First-principles data

[r²SCAN] Ir₇Al (Fm3̄m, #225): volume per atom = 14 Å³ per atom
[r²SCAN] NaGaF₄ (C2, #5): volume per atom = 15 Å³ per atom